First-principles data

| crystal | space group | case | functional | remark | result |
|---|---|---|---|---|---|
| rhombohedral RbLi₂InCl₆ | #148 | neutral vacant chlorine site, 30-atom supercell, elemental reference states | MACE-MPA-0 (machine-learned potential) | - | defect formation enthalpy ΔHf 2.56 eV |
| orthorhombic YCo₂In (0 0 1) surface | #51 | d_slab = 14.1 Å | DFT (r2SCAN) | doubtful | WF 3.97 eV |
| tetragonal LaSc₅Al₄ | #123 | - | DFT (r2SCAN) | - | N(E) within ~0.2 eV of EF 0.530 states/eV per atom |
| BaNpP2O8 | C2/c | neutral Np vacancy, 48-atom cell | hybrid DFT (HSE06) | - | calculated HOMO-LUMO gap 1.381 eV; total magnetic moment per cell 5 μB; largest local magnetic moment (spin contribution) 2.181 μB |
| ScAg₈Zn₂ | - | film with its surfaces parallel to the (110) planes, approximately 8 Å thick, indexed in the unit cell of the ordered structure | rev-vdW-DF2 | - | calculated band gap 0.00 eV |
| tetragonal Nb₂Pd₉Bi | #123 | neutral vacant palladium site (site 1 of 4), 24 atoms per supercell | r2SCAN-L | - | N(E) within ~0.4 eV of EF 0.690 states/eV per atom |
| Pb4SeTe3 | Pm | - | DD-RSH-CAM | - | calculated widest band gap in the vicinity of the Fermi level 0.633 eV; calculated HOMO-LUMO gap 0.633 eV |
| Sn3Se4 | C2/m | (001) surface, 18.6 Å film | hybrid DFT (HSE06) | - | WF 5.12 eV |
| cubic Mo₃Al₂C (0 0 1) surface | #213 | d_slab = 6.8 Å | rMS-RPBEl | doubtful: it includes the strain energy of another functional's geometry | specific surface energy 2.45 J m⁻² |
| orthorhombic BaSrAg₂AsSb | #44 | - | MACE-MPA-0 (machine-learned potential) | - | formation energy per atom -0.77 eV/atom |
| orthorhombic Ga₂PAs (1 1 0) surface | #29 | d_slab = 9.6 Å | DFT (r2SCAN) | - | specific surface energy 0.79 J m⁻² |
| ZrTaC2 | P3m1 | neutral Zr-on-Ta antisite (site 1 of 3), 36-atom cell, from the pure elements | DFT (r2SCAN) | - | defect formation enthalpy ΔHf -0.69 eV |
| tetragonal CaAu₂Si₂ (1 0 0) surface | #139 | d_slab = 12.9 Å | r2SCAN+SOC | - | WF 4.32 eV |
| TiNb3CN3 | R3m | - | DFT (PBEsol) | without LO-TO splitting | highest optical phonon frequency at Γ 698 cm^-1 |
| monoclinic MgCd₂ZnTe₄ | #8 | - | DFT-LDA | - | hole conductivity effective mass (directional harmonic mean) 0.239 m_e |
| orthorhombic FeNi₅ | #47 | - | DFT (PBEsol) | - | bulk modulus K 223 GPa |
| orthorhombic InGa₅P₃As₃ | #25 | tin-for-arsenic substitution (site 1 of 2), 1 out of 6 | DFT (PBEsol) | - | calculated HOMO-LUMO gap 0.000 eV |
| Ba9Bi2AsO3 | P-3m1 | - | MACE-MPA-0 (machine-learned potential) | - | mean atomic volume 33.9 A^3/atom |
| trigonal K₂AgVCl₆ (101̄0) surface | #164 | d_slab = 17.8 Å | hybrid DFT (HSE06) | - | ionization energy 6.38 eV |
| ZnS2C2O6F6 | R-3 | - | rVV10 | - | mean atomic volume 12.9 A^3/atom |
| trigonal CsRbHgF₆ | #156 | neutral lithium interstitial, 27 atoms per supercell | DFT (PBEsol) | - | N(E) within ~0.4 eV of EF 0.580 states/eV per atom |
| wurtz-stannite Ag₂CdGeS₄ | - | - | DFT-LDA | - | formation energy per atom -0.40 eV/atom |
| monoclinic Ti₂TaCo₇Pt₂ | #10 | copper-for-cobalt substitution (next to 8 Co, 2 Ta and 2 Ti), 1 out of 14 | DFT (PBEsol) | doubtful: it relaxed to a cell whose proportions differ from the given one's by over 8% | N(E) within ~0.4 eV of EF 0.944 states/eV per atom; spin polarisation near the Fermi level -28.33 %; total magnetic moment per cell 6.755 μB; largest local magnetic moment (spin contribution) 0.774 μB |
| monoclinic Li₂CaI₄ (1 1 0) surface | #12 | d_slab = 13.0 Å | PET-OMat-S (machine-learned potential) | - | specific surface energy 0.14 J m⁻² |